{"formula": "monoclinic O2Zr", "sg": "P2_1/c", "case": "Ti substituting for Zr, charge -1, spin 1/2, about C1 symmetry, nucleus: O with 1 Ti at 2.03 Å and 2 Zr at 2.04 to 2.11 Å, 2.03 Å from the atom with the most spin", "xc": "HSE06", "net p spin on the atom (in its PAW sphere) [electrons]": -0.002}
{"formula": "GeSe2 with an amorphous structure", "case": "reaction Ge-Se + H2O → Ge-OH + H-Se of one molecule with one Ge-Se bond, at one 2.4 Å bond picked for a low product, with the attacked Ge bonded to 4 Se, and the leaving Se to 1 Se and 1 Ge at an angle of 108° to the bond", "xc": "r²SCAN+rVV10", "remark": "not checked against measurements; a learned potential made the glass", "energy of the molecule beside the bond before it reacts (relative to the free gas and the empty glass) [eV]": -0.21}
{"formula": "H3PO4 + SiF(OH)2(CH2SiH3) → SiH3(CH3) + SiF(OH)2(OP(O)(OH)2) in aqueous solution", "case": "1 M undissociated species in pure water, implicit solvent only", "xc": "ωB97M-V/C-PCM//B3LYP-D4", "remark": "checked against only a few measurements", "Gibbs energy of reaction at 25 °C [kJ/mol]": -82.3}
{"formula": "diamond cubic Si", "sg": "Fd-3m", "case": "substitutional Sn impurity complexed with a substitutional Au impurity, charge +1, spin 1, about C3v symmetry, nucleus: Si with 4 Si at 2.35 to 2.36 Å, 5.94 Å from the atom with the most spin, mean of 6 alike", "xc": "HSE06", "remark": "the ground state is unsure; the isotropic part lacks core polarization", "isotropic ²⁹Si hyperfine coupling a [MHz]": -7.58, "axial ²⁹Si hyperfine coupling b (A∥ = a + 2b) [MHz]": -2.27}
{"formula": "amorphous mixed oxide of indium, gallium and zinc in the atomic proportions 3:1:2", "case": "O atom (bonded to 1 In, 1 Ga and 1 Zn; to 2 In, 1 Ga and 1 Zn without the defect; 3.43 Å from the defect) at an O vacancy with one H 4.4 Å away (charge -1; as H on metal; the missing O was bonded to 3 In; the metals nearest to the vacant site are In at 1.5 Å, In at 2.2 Å, Ga at 2.5 Å, In at 2.7 Å and In at 3.5 Å)", "xc": "r2SCAN", "remark": "not checked against measurements; a learned potential made the glass; it may ionize in a larger cell; metals trap two of the electrons, and in HSE06 such forms are almost never as stable as charge +1; includes a lasting rearrangement of the glass; without the cell's charged background, about 0.2 eV higher per unit of positive charge; with the core hole its sign may differ", "initial-state O 1s binding-energy shift (relative to its element's mean in the defect-free film) [eV]": 0.12, "initial-state O 1s binding-energy shift (relative to the same atom without the defect) [eV]": -0.40}
{"formula": "Al7BN8", "sg": "Cm", "case": "Sr substituting for B, ordered alloy, elemental reference states for all atomic chemical potentials", "xc": "rev-vdW-DF2 with HSE06 band edges", "remark": "not converged with the cell's size; not checked against measurements", "formation energy with Fermi level in mid gap [eV]": 0.69, "most stable charge with Fermi level in mid gap [e]": -1}
{"formula": "silicon–carbon bond scission by the OH⁻ ion in water for SiC or SiCO modeled as the cluster SiF3-CH2CH2SiH3", "case": "3 added explicit waters, c(etchant) = 1 mol/L, along the associative path", "xc": "DLPNO-CCSD(T)/CBS//B3LYP-D4 plus ωB97M-V/SMD solvation", "remark": "this method missed its lab check", "Gibbs energy barrier at 25 °C (largest rise from the reactants or any minimum reached first) [kJ/mol]": 150.4, "log10 of the Eyring rate per bond in s⁻¹ (25 °C, 1 mol/L of etchant)": -13.5}
{"formula": "CH3CH2I(ads) on CH2CHCH2-precovered Ir(111) with a CH2CHCH2 areal density of 2.9 × 10^14 cm⁻²", "case": "surface cell area 1.03 nm²", "xc": "r²SCAN+rVV10//rev-vdW-DF2", "remark": "the same calculation in rev-vdW-DF2 missed its lab check on clean surfaces", "adsorption energy (negative if bound) [eV]": -1.00, "change in adsorption energy from the clean surface (positive if weaker) [eV]": 0.42}
{"formula": "α-cristobalite SiO2(101) slab bearing 4.9 single silanols (≡Si-OH) per square nanometer of surface", "case": "band of the antisymmetric C-H stretch of CH3 bonded to N (the lower in wavenumber of 2 such; 6 modes per cell) at the reacting site after the step Hf-O-H* + Hf(NMe2)4 → Hf-O-Hf(NMe2)3* + HNMe2 (earlier: HfCl4 binds at O-H and loses Cl as HCl, then H2O replaces the grafted group's Cl with OH, releasing HCl (three times)), cell area 1.6 nm²", "xc": "rev-vdW-DF2", "remark": "not checked against measurements; the product may have lower forms", "infrared intensity (per cell, field normal to the surface) [km/mol]": 61}
{"formula": "a-InGaZnO4 with 6.9 surface OH sites per nm²", "case": "band of the torsion of OH bonded to Ga (one mode per cell) at the reacting site before the step O-GaMe2* + H2O → O-GaMe(OH)* + CH4 (earlier: GaMe3 binds at O-H and loses Me as CH4), cell area 1.2 nm²", "xc": "PBEsol", "remark": "such values missed their lab check in r2SCAN+rVV10; one small patch, and a learned potential made the glass; noisy force constants", "harmonic wavenumber [cm-1]": 568}
{"formula": "BN", "sg": "F-43m", "case": "vacancy of B next to interstitial H, charge -1, spin 1/2, about Cs symmetry, nucleus: N with 3 B at 1.48 to 1.50 Å, 2.77 Å from the atom with the most spin, mean of 2 alike", "xc": "r²SCAN on HSE06 geometries", "remark": "in a test radical the isotropic part was over 25% off the all-electron value", "isotropic ¹⁴N hyperfine coupling a [MHz]": 10.9, "axial ¹⁴N hyperfine coupling b (A∥ = a + 2b) [MHz]": 5.24}
{"formula": "reaction Ta((CH3)3CN)(N(CH3)2)N* + H* → Ta((CH3)3CN)N* + HN(CH3)2* on N-terminated ε-TaN(10-11)", "xc": "rev-vdW-DF2", "remark": "the saddle is only one stage's, and another may be higher; DFT didn't follow the whole path", "Ta-N distance in the transition state (breaking bond) [Å]": 3.43, "N-H distance in the transition state (forming bond) [Å]": 1.03, "magnitude of the transition state's imaginary frequency (rigid slab) [cm-1]": 175, "net Bader charge on the adsorbate in the transition state [e]": -0.45, "zero-point correction to the forward barrier [eV]": 0.11}
{"formula": "one F atom replacing one Al atom 2.9 Å under the Al-terminated (100) face of NiAl", "case": "fluorine relaxes away from the ideal site", "xc": "rev-vdW-DF2", "remark": "this method missed its lab check on pure metals; the clean slab may be magnetic", "substitution energy (F taken from gaseous HF minus ½ H2, Al returned to solid Al) [eV]": 2.43}
{"formula": "4H-SiC", "sg": "P63mc", "case": "Mg on Si's site next to Sc on Si's site, 4H polytype, charge +1, spin 2, on the hexagonal site of Si and the quasi-cubic site of Si, about Cs symmetry, nucleus: Sc with 5 C at 2.09 to 2.87 Å, part of the defect, 2.16 Å from the atom with the most spin", "xc": "HSE06", "remark": "transition-metal guests' couplings missed their lab check; the ground state is unsure", "isotropic ⁴⁵Sc hyperfine coupling a [MHz]": 25.0, "axial ⁴⁵Sc hyperfine coupling b (A∥ = a + 2b) [MHz]": 7.77}
{"formula": "first intermediate in the aqueous cleavage of the Si-N bond of Si(OH)3-NHSi(OH)3 (a cluster model of silicon nitride) by HO2⁻ (keeping its O-O bond)", "case": "3 further explicit waters, etchant at 1 mol/L, associative path; at this point: adduct", "xc": "ωB97M-V/SMD//B3LYP-D4", "Si-N Wiberg bond order (bond to the leaving group)": 0.72, "intrinsic atomic orbital charge on the central Si [e]": 1.82, "intrinsic atomic orbital charge on the leaving N [e]": -1.21}
{"formula": "amorphous Al2O3 with 7.2 OH per nm²", "case": "N atom (bonded to 2 C and Zr, and to Al of the surface) of intact adsorbed ZrCp(NMe2)3, coverage 0.45 per nm²", "xc": "r²SCAN+rVV10", "remark": "one small patch, and a learned potential made the glass; the surface is metastable, as it has a lower form; at best metastable, as a reacted form is lower; a bond of the surface opens", "bond length N-C [Å]": 1.48, "bond length N-Zr [Å]": 2.36, "bond length N-Al (to the surface) [Å]": 1.98, "height above the adsorbate-free surface's top heavy atom [Å]": 0.2}